formula, system, functional, remark, min. Si-N bond distance [Å], maximum Si–N bond length [Å], Si–Cl bond length to the adsorbate [Å]
pristine β-Si₃N₄(101̄0), "surface Si atom (bonded to 3 N, and to Cl of the adsorbate; 0.4 Å above the adsorbate-free surface's top heavy atom; one of 2 alike) beside intact adsorbed HfCl4, 0.76 nm⁻² coverage", r2SCAN+rVV10, "partly dissociated, with a bond stretched by over 18%; at best metastable, as a reacted form is lower", 1.67, 1.77, 2.13